First-principles data

| Compound | Space group | Case | Functional | Remark | Result |
|---|---|---|---|---|---|
| amorphous In-Ga-Zn oxide (In:Ga:Zn = 2:1:1) | - | O atom (bonded to 1 In, 2 Ga and 1 Zn; 3.85 Å from the defect) at interstitial H (charge -1; as H on metal; nearest metals In at 1.8 Å, Ga at 1.9 Å, Ga at 2.7 Å, Ga at 3.2 Å and In at 3.2 Å) | r2SCAN meta-GGA | such values missed their lab check; a learned potential made the glass; the structure isn't a minimum in HSE06; usually not the lowest form at this charge; includes a lasting rearrangement of the glass | quadrupole coupling C_Q of ¹⁷O 3.51 MHz; field-gradient asymmetry η 0.76 |
| α-cristobalite SiO2(101) with 4.9 single silanols per nm² | - | C atom (in C12H29O4Zr; bonded to H, O and 2 C; C-O 1.46 Å, C-C 1.51 Å) of reacted Zr(OiPr)4 (turned into C12H29O4Zr (with H from the slab, on O)), coverage 0.61 per nm² | r2SCAN+rVV10 | other products may be lower | bond length C-H 1.09 Å; height above the adsorbate-free surface's top heavy atom 1.6 Å |
| TiTaN2 | I41/amd | Bi on Ti's site, an ordered alloy | PBEsol on r2SCAN geometries | not checked against measurements | solution energy (against bulk Bi and bulk Ti) 9.04 eV |
| amorphous indium gallium zinc oxide with an atomic ratio of In:Ga:Zn = 5:1:3 | - | O atom (bonded to 2 In and 2 Zn at 1.97 to 2.15 Å), defect-free, quenched sample 6 | HSE06 on r2SCAN geometries | such values missed their lab check; a learned potential made the glass | quadrupole coupling C_Q of ¹⁷O 3.82 MHz |